First-principles data

## potassium yttrium bismuth sulfide (K₃YBi₂S₆) in C2/m, no. 12
r²SCAN+rVV10 results
formation energy relative to the convex hull: 0.0 meV atom⁻¹
cohesive energy (E_coh): 3.93 eV per atom
density ρ: 4.28 g/cm3
energy of formation including the spin-orbit interaction: -1.312 eV per atom

## Ca3Pd4Bi2 in C2/m
HSE06 results
computed bandgap: 0.0 eV

## Na6NiBr6Cl2 in Fm-3m
r²SCAN+U+rVV10 results
formation energy relative to the convex hull: 24 meV atom⁻¹
density ρ: 3.28 g/cm3

## Y₃NiIr₂Al₃ intermetallic in P6̄2m, no. 189
r2SCAN results
ε_2^inter(3 eV): 16
ε_2^inter(5 eV): 6.9